First-principles data

Calculations on MoOBr/MoSi$_2$(10$\bar{1}$1) (hexagonal phase, Si termination) with rev-vdW-DF2 yield an intramolecular Mo–O bond length of the adsorbed species of 2.09 Å.
Calculations on MoONCl2 adsorbed on Mo/N-terminated β-Mo2N(001) with rev-vdW-DF2 yield an intramolecular Mo–O bond length of the adsorbed species of 1.92 Å.